DFT results

With r²SCAN, we obtain for interstitial F in amorphous In-Ga-Zn oxide (In:Ga:Zn = 1:3:2) (charge -1, as a fluoride ion, with F bonded to Ga at 1.98 Å, In at 2.37 Å) (remark: a learned potential made the glass) a highest harmonic LVM wavenumber of the defect in a rigid host of 379 1/cm and a Bader charge on that F atom of -0.82 e. Calculations on interstitial O in amorphous InGaZnO4 of low density (4.75 g/cm³) (charge -2, as an oxide ion, with O bonded to Ga at 2.06 Å, In at 2.10 Å, In at 2.28 Å, In at 2.32 Å) with r²SCAN (remark: a learned potential made the glass) yield a highest harmonic LVM wavenumber of the defect in a rigid host of 534 1/cm and a Bader charge on that O atom of -1.28 e. Calculations on a substitutional fluorine impurity (F_O) in amorphous In-Ga-Zn-O of composition In:Ga:Zn = 1:3:6 (charge -1, as a fluoride ion, with two electrons trapped near it, with F bonded to Ga at 1.99 Å, Zn at 2.00 Å) with r²SCAN (remark: a learned potential made the glass; the ion has left its site, so it's more like an interstitial near a neutral vacancy) yield a highest harmonic LVM wavenumber of the defect in a rigid host of 362 1/cm and a Bader charge on that F atom of -0.79 e. Calculations on interstitial O in amorphous In-Ga-Zn oxide (In:Ga:Zn = 2:1:2) (charge -2, as an oxide ion, with O bonded to Zn at 1.86 Å, In at 2.07 Å, Zn at 2.09 Å) with r²SCAN (remark: a learned potential made the glass) yield a highest harmonic LVM wavenumber of the defect in a rigid host of 598 1/cm and a Bader charge on that O atom of -1.26 e. With r²SCAN, we obtain for F at an interstitial site in amorphous In-Ga oxide (In:Ga = 3:1 at. ratio) (q = -1, Ga–F–In bridging fluoride, 2.06 Å to Ga and 2.15 Å to In) (remark: a learned potential made the glass) a highest harmonic LVM wavenumber of the defect in a rigid host of 362 1/cm and a Bader charge on that F atom of -0.80 e. With r²SCAN, we obtain for F_i in a-In-Ga-Zn-O (In:Ga:Zn = 3:2:1) (charge state -1, F⁻ ion bound to Zn (2.09 Å), In (2.15 Å) and In (2.34 Å)) (remark: a learned potential made the glass) a highest harmonic LVM wavenumber of the defect in a rigid host of 380 1/cm and a Bader charge on that F atom of -0.79 e. Calculations on F on O's site in amorphous In-Ga-Zn oxide (In:Ga:Zn = 4:2:3) (charge +1, as a fluoride ion, with F bonded to In at 2.16 Å, In at 2.26 Å, In at 2.28 Å) with r²SCAN (remark: a learned potential made the glass) yield a highest harmonic LVM wavenumber of the defect in a rigid host of 386 1/cm and a Bader charge on that F atom of -0.80 e. Calculations on a substitutional nitrogen impurity (N_O) in amorphous In-Ga-Zn-O of composition In:Ga:Zn = 2:1:1 (charge -1, as a nitride ion, with N bonded to In at 2.06 Å, In at 2.07 Å, In at 2.11 Å, In at 2.51 Å) with r²SCAN (remark: a learned potential made the glass) yield a highest harmonic LVM wavenumber of the defect in a rigid host of 698 1/cm and a Bader charge on that N atom of -1.45 e. With r²SCAN, we obtain for a substitutional fluorine impurity (F_O) in amorphous In-Ga-Zn-O of composition In:Ga:Zn = 1:4:1 (charge +1, as a fluoride ion, with F bonded to Ga at 1.96 Å, In at 2.20 Å, Zn at 2.24 Å) (remark: a learned potential made the glass) a highest harmonic LVM wavenumber of the defect in a rigid host of 395 1/cm and a Bader charge on that F atom of -0.78 e. Calculations on a substitutional fluorine impurity (F_O) in amorphous In-Ga-Zn-O of composition In:Ga:Zn = 4:1:1 (q = +1, μ$_3$-fluoride, In–F = 2.27, 2.27, 2.32 Å) with r²SCAN (remark: a learned potential made the glass) yield a highest harmonic LVM wavenumber of the defect in a rigid host of 351 1/cm and a Bader charge on that F atom of -0.81 e. With r²SCAN, we obtain for N on O's site in amorphous Ga-Zn oxide (Ga:Zn = 2:1) (charge -1, as a nitride ion, with N bonded to Ga at 1.90 Å, Ga at 1.93 Å, Ga at 1.96 Å, Ga at 1.99 Å) (remark: a learned potential made the glass) a highest harmonic LVM wavenumber of the defect in a rigid host of 664 1/cm and a Bader charge on that N atom of -1.66 e. With r²SCAN, we obtain for a substitutional nitrogen impurity (N_O) in amorphous In-Ga-Zn-O of composition In:Ga:Zn = 10:1:1 (charge -1, as a nitride ion, with N bonded to In at 2.05 Å, In at 2.09 Å, In at 2.12 Å) (remark: a learned potential made the glass; in a larger cell the conduction band may take its electrons) a highest harmonic LVM wavenumber of the defect in a rigid host of 674 1/cm and a Bader charge on that N atom of -1.46 e.